We ran r²SCAN on LuNiB4 in Pbam (DFT-r2SCAN optimised structure, c0 < a0 < b0) and found that its mean Fermi velocity is 4.01 ×10⁵ m/s.